rev-vdW-DF2 predicts that an ordered monolayer of the alcohol C8H18O (R-OH → RO* + ½ H2, R = octyl) on pristine Cu(111) (surface density 5.21 molecules per nm², 2 in each cell) has a number of gauche torsions along the tails, Ng of 0 per cell, a mean count of surface attachment bonds of 3 per molecule and an average length of the bonds between the molecule's oxygen and surface copper of 2.07 Å.

rev-vdW-DF2 predicts that an ordered monolayer of the amine C8H19N (R-NH2 → RNH2*, R = octyl) on pristine Mo(110) (surface density 4.77 molecules per nm², 1 in each cell) has a number of gauche torsions along the tails, Ng of 0 per cell, a mean count of surface attachment bonds of 1 per molecule and a bond length between the molecule's anchoring N atom and the substrate Mo of 2.34 Å.

rev-vdW-DF2 gives an ordered monolayer of the alkene C14H25F3 (Si-H* + R-CH=CH2 → Si-CH2CH2R*, R = 12,12,12-trifluorododecyl) on H-passivated Si(111) surface with one H per top-layer Si (surface density 3.13 molecules per nm², 2 in each cell) a number of gauche torsions along the tails, Ng of 0 per cell, a mean count of surface attachment bonds of 1 per molecule and an average length of the bonds between the molecule's carbon and surface silicon of 1.92 Å.

rev-vdW-DF2 gives an ordered monolayer of the silanetriol C10H7F17O3Si (O-H* + R-Si(OH)3 → O-Si(OH)2R* + H2O, R = 1H,1H,2H,2H-perfluorodecyl) on silanol-terminated (101) alpha-cristobalite SiO2 with 4.9 Q³ Si-OH sites per nm² (surface density 2.45 molecules per nm², 1 in each cell) (remark: the silanes aren't cross-linked) a number of gauche torsions along the tails, Ng of 0 per cell, a mean count of surface attachment bonds of 1 per molecule and a bond length between the molecule's anchoring Si atom and the substrate O of 1.66 Å.

rev-vdW-DF2 gives an ordered monolayer of the carboxylic acid C12H22O2 (R-COOH → RCOO* + H*, R = undec-10-enyl, H* on a surface anion) on bare Cu2O(111) (4.84 molecules per nm², 3 per cell) (remark: a non-stoichiometric surface may be more stable; not every molecule is bonded to the surface; protons moved, so the layer isn't quite the equation's product; includes a rearrangement of the surface) a number of gauche torsions along the tails, Ng of 0 per cell, a mean count of surface attachment bonds of 1 per molecule and an average length of the bonds between the molecule's oxygen and surface copper of 2.03 Å.

rev-vdW-DF2 predicts that an ordered monolayer of the alkyne C6H10 (R-C≡CH → RCC* + ½ H2, R = butyl) on pristine W(110) (surface density 4.72 molecules per nm², 1 in each cell) has a number of gauche torsions along the tails, Ng of 0 per cell, a mean count of surface attachment bonds of 6 per molecule and an average length of the bonds between the molecule's carbon and surface tungsten of 2.23 Å.

rev-vdW-DF2 predicts that an ordered monolayer of the thiol C11H24S (R-SH → RS* + H*, R = undecyl, H* on a surface anion) on clean (101) facet of anatase-phase TiO2 (surface density 2.58 molecules per nm², 1 in each cell) (remark: protons moved, so the layer isn't quite the equation's product) has a number of gauche torsions along the tails, Ng of 0 per cell, a mean count of surface attachment bonds of 1 per molecule and a bond length between the molecule's anchoring S atom and the substrate Ti of 2.74 Å.

rev-vdW-DF2 predicts that an ordered monolayer of the carboxylic acid C9H18O2 (R-COOH → RCOO* + H*, R = octyl, H* on a surface anion) on bare (001) surface of the monoclinic polymorph of HfO2 (surface density 2.53 molecules per nm², 2 in each cell) (remark: includes a rearrangement of the surface) has a number of gauche torsions along the tails, Ng of 0 per cell, a mean count of surface attachment bonds of 2 per molecule and an average length of the bonds between the molecule's oxygen and surface hafnium of 2.19 Å.

rev-vdW-DF2 predicts that an ordered monolayer of the amine C4H11N (R-NH2 → RNH2*, R = butyl) on pristine Co(0001) (surface density 5.44 molecules per nm², 2 in each cell) has a number of gauche torsions along the tails, Ng of 0 per cell, a mean count of surface attachment bonds of 1 per molecule and an average length of the bonds between the molecule's nitrogen and surface cobalt of 2.14 Å.

rev-vdW-DF2 gives an ordered monolayer of the sulfonic acid C12H26O3S (R-SO3H → RSO3* + ½ H2, R = dodecyl) on bare (100)-oriented TiN surface (surface density 4.48 molecules per nm², 2 in each cell) a number of gauche torsions along the tails, Ng of 0 per cell, a mean count of surface attachment bonds of 2 per molecule and an average length of the bonds between the molecule's oxygen and surface titanium of 2.08 Å.

rev-vdW-DF2 gives an ordered monolayer of the thiol C11H24S (R-SH → RS* + ½ H2, R = undecyl) on pristine Ru(0001) (surface density 4.54 molecules per nm², 2 in each cell) a number of gauche torsions along the tails, Ng of 0 per cell, a mean count of surface attachment bonds of 3 per molecule and an average length of the bonds between the molecule's sulfur and surface ruthenium of 2.34 Å.

rev-vdW-DF2 gives an ordered monolayer of the sulfonic acid C12H26O3S (R-SO3H → RSO3* + H*, R = dodecyl, H* on a surface anion) on bare (0001) surface of α-Al2O3 (surface density 3.41 molecules per nm², 2 in each cell) a number of gauche torsions along the tails, Ng of 0 per cell, a mean count of surface attachment bonds of 1.5 per molecule and an average length of the bonds between the molecule's oxygen and surface aluminum of 1.84 Å.

rev-vdW-DF2 predicts that an ordered monolayer of the phosphonic acid C18H39O3P (R-PO(OH)2 → RPO3H* + ½ H2, R = octadecyl) on pristine Ag(111) (surface density 3.47 molecules per nm², 1 in each cell) has a number of gauche torsions along the tails, Ng of 0 per cell, a mean count of surface attachment bonds of 3 per molecule and an average length of the bonds between the molecule's oxygen and surface silver of 2.40 Å.

rev-vdW-DF2 predicts that an ordered monolayer of the thiol C8H18S (R-SH → RS* + ½ H2, R = octyl) on pristine Pt(111) (surface density 4.28 molecules per nm², 2 in each cell) has a number of gauche torsions along the tails, Ng of 0 per cell, a mean count of surface attachment bonds of 2 per molecule and an average length of the bonds between the molecule's sulfur and surface platinum of 2.31 Å.

rev-vdW-DF2 gives an ordered monolayer of the amine C10H6F17N (R-NH2 → RNH2*, R = 1H,1H,2H,2H-perfluorodecyl) on bare monoclinic WO3(001) (3.69 molecules per nm², 2 per cell) a number of gauche torsions along the tails, Ng of 0 per cell, a mean count of surface attachment bonds of 1 per molecule and an average length of the bonds between the molecule's nitrogen and surface tungsten of 2.35 Å.